Simulation summary

When a Se atom occupying an O lattice site in ZrSiO₄ (zirconium(IV) silicate) in I4₁/amd is calculated with DD-RSH-CAM (remark: this charge state isn't settled), the distance from the Se atom to its nearest neighbour, O (charge +6) is 1.62 Å, the displacement of the Se atom from the lattice site (charge +6) is 1.53 Å, the distance from the Se atom to its nearest neighbour, O (charge +4) is 1.69 Å, the displacement of the Se atom from the lattice site (charge +4) is 1.15 Å, the distance from the Se atom to its nearest neighbour, O (charge +3) is 1.73 Å and the displacement of the Se atom from the lattice site (charge +3) is 0.91 Å. We ran DD-RSH-CAM on a Se atom occupying an O lattice site in ζ-diniobium pentoxide (on the 8f site with 2 Nb neighbours at a mean 1.94 Å) and found that its distance from the Se atom to its nearest neighbour, O (charge +6) is 1.63 Å, its displacement of the Se atom from the lattice site (charge +6) is 1.47 Å, its distance from the Se atom to its nearest neighbour, O (charge +4) is 1.71 Å, its displacement of the Se atom from the lattice site (charge +4) is 1.36 Å, its distance from the Se atom to its nearest neighbour, Nb (charge 0) is 2.30 Å and its displacement of the Se atom from the lattice site (charge 0) is 0.61 Å.